First-principles data

* CoTeMoO6 (P21212), sheet, 2 layers: DFT (r2SCAN) (remark: not the ground state) magnetic moment per atom 0.33 μB/atom
* triclinic Ag2Au8Cr (P-1, no. 2): optPBE-vdW (remark: not the ground state) magnetic moment per atom 0.35 μB/atom